Computed values

At the DFT-r2SCAN level, Ag₄Ge₂MnS₇ [Cc, no. 9] shows a heat capacity per unit mass at constant volume and 298 K of 0.374 J/g·K.
According to r2SCAN+U, V2F7 [C2/c] has a heat capacity per unit mass at constant volume and 298 K of 0.770 J/g·K.
According to DFT-r2SCAN, NaO₂Tb [I4₁/amd, no. 141] has a heat capacity per unit mass at constant volume and 298 K of 0.393 J/g·K.
At the r2SCAN+rVV10 level, AlLiTe₂ [I4̄2d, no. 122] shows a heat capacity per unit mass at constant volume and 298 K of 0.313 J/g·K.
According to DFT-r2SCAN, Ga₄HgP₄Se [R3m, no. 160] has a heat capacity per unit mass at constant volume and 298 K of 0.327 J/g·K.
At the DFT-r2SCAN level, Al₂O₃ [C2/m, no. 12] shows a heat capacity per unit mass at constant volume and 298 K of 0.772 J/g·K.
According to r2SCAN+rVV10, CuScSeSrTe₂ [Cmcm, no. 63] has a heat capacity per unit mass at constant volume and 298 K of 0.273 J/g·K.
According to DFT-r2SCAN, monazite-type CaO₄S has a heat capacity per unit mass at constant volume and 298 K of 0.723 J/g·K.